r2SCAN with spin–orbit coupling predicts that electrons as charge carriers in NbO$_{2}$I (Pnma) (remark: The undoped crystal's own electrons and holes change the coefficient by 10 μV/K or more up to 10¹⁸ per cm³ at 900 K, and the second set's often at heavier doping and lower temperature too. Those values hang on the gap, and on giving electrons and holes the same relaxation time. r2SCAN usually makes a gap too narrow. HSE06 gives these bands a gap of 1.67 eV) has a thermopower S with 1e+18 carriers/cm³ at 300 K of -505 μV/K, a thermopower S with 1e+19 carriers/cm³ at 300 K of -310 μV/K, a thermopower S with 1e+20 carriers/cm³ at 300 K of -139 μV/K and a thermopower S with 1e+21 carriers/cm³ at 300 K of -82 μV/K. r2SCAN with spin–orbit coupling gives valence-band holes in CuIrSiS$_{4}$ (Imma) (remark: The undoped crystal's own electrons and holes change the coefficient by 10 μV/K or more up to 10¹⁸ per cm³ at 900 K, and the second set's often at heavier doping and lower temperature too. Those values hang on the gap, and on giving electrons and holes the same relaxation time. r2SCAN usually makes a gap too narrow. HSE06 gives these bands a gap of 2.05 eV) a thermopower S with 1e+18 carriers/cm³ at 300 K of 706 μV/K, a thermopower S with 1e+19 carriers/cm³ at 300 K of 508 μV/K, a thermopower S with 1e+20 carriers/cm³ at 300 K of 311 μV/K and a thermopower S with 1e+21 carriers/cm³ at 300 K of 127 μV/K. r2SCAN with spin–orbit coupling predicts that electrons in HgF2 (Fm-3m) has a thermopower S with 1e+18 carriers/cm³ at 300 K of -346 μV/K, a thermopower S with 1e+19 carriers/cm³ at 300 K of -162 μV/K and a thermopower S with 1e+20 carriers/cm³ at 300 K of -45 μV/K. r2SCAN with spin–orbit coupling predicts that electrons in Bi2O2(SeO4) (Ccce) has a thermopower S with 1e+18 carriers/cm³ at 300 K of -430 μV/K, a thermopower S with 1e+19 carriers/cm³ at 300 K of -237 μV/K, a thermopower S with 1e+20 carriers/cm³ at 300 K of -84 μV/K and a thermopower S with 1e+21 carriers/cm³ at 300 K of -16 μV/K. r2SCAN with spin–orbit coupling predicts that electrons as charge carriers in double perovskite Ca$_{2}$TiSiO$_{6}$ has a thermopower S with 1e+18 carriers/cm³ at 300 K of -665 μV/K, a thermopower S with 1e+19 carriers/cm³ at 300 K of -468 μV/K, a thermopower S with 1e+20 carriers/cm³ at 300 K of -276 μV/K and a thermopower S with 1e+21 carriers/cm³ at 300 K of -117 μV/K. HSE06 with spin–orbit coupling predicts that electrons as charge carriers in BaMgSiS$_{4}$ (P2$_{1}$/m) has a thermopower S with 1e+18 carriers/cm³ at 300 K of -602 μV/K, a thermopower S with 1e+19 carriers/cm³ at 300 K of -405 μV/K, a thermopower S with 1e+20 carriers/cm³ at 300 K of -221 μV/K and a thermopower S with 1e+21 carriers/cm³ at 300 K of -79 μV/K. HSE06 with spin–orbit coupling gives electrons as charge carriers in half-Heusler titanium nickel stannide a thermopower S with 1e+18 carriers/cm³ at 300 K of -546 μV/K, a thermopower S with 1e+19 carriers/cm³ at 300 K of -349 μV/K, a thermopower S with 1e+20 carriers/cm³ at 300 K of -164 μV/K and a thermopower S with 1e+21 carriers/cm³ at 300 K of -46 μV/K. r2SCAN with spin–orbit coupling predicts that valence-band holes in Bi$_{2}$MgSe$_{4}$ (R-3m) (remark: The undoped crystal's own electrons and holes change the coefficient by 10 μV/K or more up to 10¹⁸ per cm³ at 600 K and up to 10¹⁹ at 900 K, and the second set's often at heavier doping and lower temperature too. Those values, of which some even have their sign reversed, hang on the gap, and on giving electrons and holes the same relaxation time. r2SCAN usually makes a gap too narrow. HSE06 gives these bands a gap of 0.51 eV) has a thermopower S with 1e+18 carriers/cm³ at 300 K of 365 μV/K, a thermopower S with 1e+19 carriers/cm³ at 300 K of 186 μV/K, a thermopower S with 1e+20 carriers/cm³ at 300 K of 75 μV/K and a thermopower S with 1e+21 carriers/cm³ at 300 K of 23 μV/K. r2SCAN with spin–orbit coupling predicts that electrons in Y4AgBiS8 (R3m) has a thermopower S with 1e+18 carriers/cm³ at 300 K of -499 μV/K, a thermopower S with 1e+19 carriers/cm³ at 300 K of -305 μV/K, a thermopower S with 1e+20 carriers/cm³ at 300 K of -142 μV/K and a thermopower S with 1e+21 carriers/cm³ at 300 K of -60 μV/K. r2SCAN with spin–orbit coupling predicts that valence-band holes in K$_{2}$NaAlP$_{2}$ (Ibam) has a thermopower S with 1e+18 carriers/cm³ at 300 K of 642 μV/K, a thermopower S with 1e+19 carriers/cm³ at 300 K of 444 μV/K, a thermopower S with 1e+20 carriers/cm³ at 300 K of 245 μV/K and a thermopower S with 1e+21 carriers/cm³ at 300 K of 67 μV/K. HSE06 with spin–orbit coupling predicts that electrons as charge carriers in Ag$_{3}$TaS$_{4}$ (P-43m) has a thermopower S with 1e+18 carriers/cm³ at 300 K of -461 μV/K, a thermopower S with 1e+19 carriers/cm³ at 300 K of -272 μV/K, a thermopower S with 1e+20 carriers/cm³ at 300 K of -150 μV/K and a thermopower S with 1e+21 carriers/cm³ at 300 K of -73 μV/K. r2SCAN with spin–orbit coupling predicts that holes in Cu2HgSnS4 (I-42m) (remark: The undoped crystal's own electrons and holes change the coefficient by 10 μV/K or more up to 10¹⁹ per cm³ at 300 K, up to 10²⁰ at 600 K and up to 10²⁰ at 900 K, and the second set's often at heavier doping and lower temperature too. Those values, of which some even have their sign reversed, hang on the gap, and on giving electrons and holes the same relaxation time. r2SCAN usually makes a gap too narrow. HSE06 gives these bands a gap of 0.70 eV) has a thermopower S with 1e+18 carriers/cm³ at 300 K of -48 μV/K, a thermopower S with 1e+19 carriers/cm³ at 300 K of 148 μV/K, a thermopower S with 1e+20 carriers/cm³ at 300 K of 190 μV/K and a thermopower S with 1e+21 carriers/cm³ at 300 K of 69 μV/K. HSE06 with spin–orbit coupling predicts that valence-band holes in Ag$_{2}$InGaO$_{4}$ (P-3m1) has a thermopower S with 1e+18 carriers/cm³ at 300 K of 767 μV/K, a thermopower S with 1e+19 carriers/cm³ at 300 K of 568 μV/K, a thermopower S with 1e+20 carriers/cm³ at 300 K of 371 μV/K and a thermopower S with 1e+21 carriers/cm³ at 300 K of 176 μV/K. HSE06 with spin–orbit coupling gives holes in SrP (P-62m) a thermopower S with 1e+18 carriers/cm³ at 300 K of 472 μV/K, a thermopower S with 1e+19 carriers/cm³ at 300 K of 281 μV/K, a thermopower S with 1e+20 carriers/cm³ at 300 K of 122 μV/K and a thermopower S with 1e+21 carriers/cm³ at 300 K of 33 μV/K. HSE06 with spin–orbit coupling gives electrons as charge carriers in BaSr$_{3}$Zr$_{4}$O$_{12}$ (Pm) a thermopower S with 1e+18 carriers/cm³ at 300 K of -485 μV/K, a thermopower S with 1e+19 carriers/cm³ at 300 K of -293 μV/K, a thermopower S with 1e+20 carriers/cm³ at 300 K of -143 μV/K and a thermopower S with 1e+21 carriers/cm³ at 300 K of -58 μV/K. r2SCAN with spin–orbit coupling gives electrons in CsTaP2O8 (#12) a thermopower S with 1e+18 carriers/cm³ at 300 K of -583 μV/K, a thermopower S with 1e+19 carriers/cm³ at 300 K of -385 μV/K, a thermopower S with 1e+20 carriers/cm³ at 300 K of -192 μV/K and a thermopower S with 1e+21 carriers/cm³ at 300 K of -70 μV/K. HSE06 with spin–orbit coupling gives valence-band holes in IrBiP (P2$_{1}$/c) a thermopower S with 1e+18 carriers/cm³ at 300 K of 522 μV/K, a thermopower S with 1e+19 carriers/cm³ at 300 K of 327 μV/K, a thermopower S with 1e+20 carriers/cm³ at 300 K of 147 μV/K and a thermopower S with 1e+21 carriers/cm³ at 300 K of 32 μV/K. r2SCAN with spin–orbit coupling predicts that valence-band holes in trizinc diantimonide (C2/m) (remark: The undoped crystal's own electrons and holes change the coefficient by 10 μV/K or more up to 10²⁰ per cm³ at 300 K, up to 10²⁰ at 600 K and up to 10²⁰ at 900 K, and the second set's often at heavier doping and lower temperature too. Those values, of which some even have their sign reversed, hang on the overlap, and on giving electrons and holes the same relaxation time. r2SCAN can close a real gap. HSE06 gives these bands no gap) has a thermopower S with 1e+18 carriers/cm³ at 300 K of -27 μV/K, a thermopower S with 1e+19 carriers/cm³ at 300 K of -16 μV/K, a thermopower S with 1e+20 carriers/cm³ at 300 K of 29 μV/K and a thermopower S with 1e+21 carriers/cm³ at 300 K of 25 μV/K. HSE06 with spin–orbit coupling predicts that holes in SrIn2P2 (P63/mmc) has a thermopower S with 1e+18 carriers/cm³ at 300 K of 331 μV/K, a thermopower S with 1e+19 carriers/cm³ at 300 K of 151 μV/K and a thermopower S with 1e+20 carriers/cm³ at 300 K of 43 μV/K. r2SCAN with spin–orbit coupling predicts that electrons in Sr2SnO4 (Cmce) has a thermopower S with 1e+18 carriers/cm³ at 300 K of -376 μV/K, a thermopower S with 1e+19 carriers/cm³ at 300 K of -188 μV/K and a thermopower S with 1e+20 carriers/cm³ at 300 K of -57 μV/K. r2SCAN with spin–orbit coupling gives valence-band holes in chalcopyrite BeGeP$_{2}$ (remark: The undoped crystal's own electrons and holes change the coefficient by 10 μV/K or more up to 10¹⁸ per cm³ at 900 K, and the second set's often at heavier doping and lower temperature too. Those values hang on the gap, and on giving electrons and holes the same relaxation time. r2SCAN usually makes a gap too narrow. HSE06 gives these bands a gap of 1.58 eV) a thermopower S with 1e+18 carriers/cm³ at 300 K of 499 μV/K, a thermopower S with 1e+19 carriers/cm³ at 300 K of 307 μV/K, a thermopower S with 1e+20 carriers/cm³ at 300 K of 144 μV/K and a thermopower S with 1e+21 carriers/cm³ at 300 K of 39 μV/K. HSE06 with spin–orbit coupling gives electrons in BaAl4S7 (Pmn21) a thermopower S with 1e+18 carriers/cm³ at 300 K of -439 μV/K, a thermopower S with 1e+19 carriers/cm³ at 300 K of -246 μV/K, a thermopower S with 1e+20 carriers/cm³ at 300 K of -93 μV/K and a thermopower S with 1e+21 carriers/cm³ at 300 K of -46 μV/K. r2SCAN with spin–orbit coupling gives holes in SrHfSiO5 (C2/c) a thermopower S with 1e+18 carriers/cm³ at 300 K of 718 μV/K, a thermopower S with 1e+19 carriers/cm³ at 300 K of 520 μV/K, a thermopower S with 1e+20 carriers/cm³ at 300 K of 321 μV/K and a thermopower S with 1e+21 carriers/cm³ at 300 K of 113 μV/K. HSE06 with spin–orbit coupling predicts that valence-band holes in Sr$_{2}$MgSbAs (Cmc2$_{1}$) has a thermopower S with 1e+18 carriers/cm³ at 300 K of 454 μV/K, a thermopower S with 1e+19 carriers/cm³ at 300 K of 264 μV/K, a thermopower S with 1e+20 carriers/cm³ at 300 K of 116 μV/K and a thermopower S with 1e+21 carriers/cm³ at 300 K of 30 μV/K.